Compound & Space group & System & Method & Result & experimental value \\
\hline
Li$_{3}$B$_{3}$As$_{2}$O$_{9}$ & P2$_{1}$/c, monoclinic & - & r2SCANh & computed energy band gap 5.37 eV & - \\
Er$_{7}$Au$_{2}$Te$_{2}$ & C2/m, monoclinic & - & r2SCAN+rVV10 & B$_{0}$ 70 GPa & - \\
ZrTa$_{3}$N$_{6}$ & P2$_{1}$/m, monoclinic & - & DFT-r2SCAN & formation energy from the elements -1.38 eV atom⁻¹ & - \\
stannite-type copper zinc germanium sulfide & - & pair: Cu Zn & a learned potential, in random cells that it relaxed and DFT didn't & E$_{ord}$ (MLIP energies, cells relaxed with the MLIP and not DFT) 16 meV atom⁻¹ & - \\
Nb5Ge3C & P63/mcm & (11-20) surface & DFT-r2SCAN & surface energy γ 2.10 J/m^2 & - \\
Sc$_{6}$AsS$_{5}$(131) surface & C2/m, monoclinic & - & DFT-r2SCAN & work function φ 2.85 eV & - \\
Li$_{2}$BeSiS$_{4}$ & I$\bar{4}$, tetragonal & - & r2SCAN+rVV10 & B$_{0}$ 56 GPa & - \\
KAg2SbS4 & I222 & no spin & DFT-r2SCAN & density ρ 4.09 g/cm³; cohesive energy per atom 3.11 eV atom⁻¹ & - \\
Cd$_{4}$ZnS$_{5}$ & R3m, rhombohedral & - & DFT-r2SCAN & formation energy from the elements -0.82 eV atom⁻¹ & - \\
Mg$_{2}$HgSe$_{3}$(110) surface & Cmc2$_{1}$, orthorhombic & - & DFT-r2SCAN & surface energy γ 0.33 J/m^2 & - \\
stibnite Sb$_{2}$S$_{3}$ & Pnma, orthorhombic & - & r2SCAN+rVV10 & density ρ 4.56 g/cm³; decomposition energy (negative if stable) -69 meV atom⁻¹; cohesive energy per atom 3.26 eV atom⁻¹ & density = 4.6 g/cm³ (orthorhombic), cohesive energy = 3.12 eV per atom (heats of formation) \\
AgZn2BO4 & I-42m & - & TASK & computed offset of the lowest direct gap above the band gap from the TASK meta-GGA 0.90 eV & - \\
3R-TaS$_{2}$ & R3m, rhombohedral & - & r2SCAN+rVV10 & intraband plasma frequency for a-axis polarisation 2.79 eV; plasma frequency along the b axis 2.79 eV; plasma frequency along the c axis 0.51 eV; maximum plasma frequency over all directions 2.79 eV & - \\
Li$_{2}$LaTa$_{2}$O$_{7}$ & I4/mmm, tetragonal & - & r2SCAN, from the Fermi surface & average plasma frequency 2.60 eV & - \\
Ba$_{2}$AgScO$_{4}$ & P4/mmm, tetragonal & - & DFT-HSE06 & computed smallest direct band-gap energy E$_{g}$,dir 3.30 eV; computed band gap including spin-orbit coupling 3.11 eV & - \\
Sc$_{2}$HfS$_{4}$ & Cmmm, orthorhombic & - & DFT-PBEsol & ω$_{log}$ 17.2 meV; London penetration depth λ$_{L}$ in the clean limit 54 nm; ξ$_{clean}$ 344 nm; Fermi-surface variation of the superconducting energy gap Δ 81 %; electron–phonon coupling constant times mean square phonon energy 263 meV² & - \\
MgHg3Te4 & P-43m & - & AMSET without the carriers' screening of phonons (r2SCAN's bands fitted to HSE06's, with spin-orbit coupling) & μ$_{e}$ (AMSET, 900 K) 218 cm²/Vs; Seebeck coefficient calculated with AMSET at 900 K and an electron concentration of 10¹⁹ cm⁻³ -123 μV/K; electron mobility μ$_{e}$ at 900 K along the second-highest-mobility axis (AMSET) 218 cm²/Vs; polar optical phonon scattering rate of electrons in the pure crystal at 900 K 91.3 per ps; Fröhlich scattering fraction for electrons in the impurity-free crystal at 900 K 96 %; n-type electrical conductivity from AMSET at a carrier density of 10¹⁹ cm⁻³ and T = 900 K 241 S/cm & - \\
Ca4Bi6O13 & Amm2 & - & DFT-r2SCAN & V/N 16.3 Å³ per atom & - \\
Pb2CrO5 & C2/m & - & G0W0 from r2SCAN, with spin-orbit coupling where it matters, averaged at 300 K, over all directions & ⟨m$_{h}$*⟩ (G₀W₀) 2.30 m_e & - \\
Hf$_{2}$NiGa$_{3}$(02$\bar{2}$1) surface & R$\bar{3}$m, rhombohedral & NSP calculation & DFT-PBEsol & surface energy γ 1.78 J/m^2 & - \\
La4SiO2 & R-3m & (0001) surface & r2SCAN+rVV10 & work function φ 3.50 eV & - \\
Ca$_{3}$Hf$_{2}$O$_{7}$ & Cmc2$_{1}$, orthorhombic & - & DFT-r2SCAN & phonon thermal conductivity κ$_{ph}$ in the direction where it is highest, from the Boltzmann equation with r2SCAN at room temperature 4.20 W m⁻¹ K⁻¹ & - \\
Cu$_{2}$MgIn$_{2}$S$_{5}$ & Cm, monoclinic & - & DFT-r2SCAN & density ρ 4.18 g/cm³; decomposition energy (negative if stable) 23 meV atom⁻¹; cohesive energy per atom 3.73 eV atom⁻¹ & - \\
Sc$_{5}$NCl$_{8}$ & C2/m, monoclinic & - & DFT-r2SCAN & largest site-resolved magnetic moment 0.29 μ_B; magnetic polarization J 0.01 T; absolute DOS spin polarization at E$_{F}$ 20 %; energy of the lowest non-ferromagnetic order relative to the ferromagnetic state 12 meV per magnetic atom & - \\
Fe$_{5}$Ge$_{2}$B(100) surface & I4/mcm, tetragonal & - & DFT-r2SCAN & work function φ 4.68 eV & - \\
MgBe2N2 & I4/mcm & - & r2SCAN+rVV10 with the gap of HSE06, with independent particles & maximum principal long-wavelength index of refraction 2.15; Wemple–DiDomenico oscillator energy 8.0 eV & - \\
La$_{5}$Pt$_{2}$ & C2/c, monoclinic & - & DFT-r2SCAN & V/N 31.6 Å³ per atom & - \\
Bi2SnSe4 & R-3m & - & strained cells' levels (r2SCAN, without spin-orbit coupling) & deformation potential E$_{def}$ of the valence band 5.3 eV & - \\
CrB-type NbB & Cmcm & - & linear response in r2SCAN & EPC constant λ (r2SCAN, SOC-corrected where applicable) 0.25 & - \\
Ba$_{2}$CaCoNb$_{2}$F$_{14}$ & C2/c, monoclinic & - & r2SCAN+U & density ρ 4.74 g/cm³; decomposition energy (negative if stable) 159 meV atom⁻¹ & - \\
Th$_{3}$IrTe$_{2}$ & P4/mmm, tetragonal & - & r2SCAN+rVV10 & density ρ 11.93 g/cm³; decomposition energy (negative if stable) 308 meV atom⁻¹; cohesive energy per atom 6.26 eV atom⁻¹; density of states at the Fermi level 0.88 per eV per atom & - \\
LaPdSi$_{2}$(111) surface & Cmcm, orthorhombic & - & DFT-r2SCAN & work function φ 3.87 eV & - \\